Crystal; Method; Shortest bond from adsorbate C to surface Ir [Å]; Longest Ir-C bond length within the adsorbate [Å]; Longest C-C bond length within the adsorbate [Å]
Ir(CH2CHCHCH2)Cp adsorbed on Ir(100); rev-vdW-DF2; 2.16; 2.47; 1.51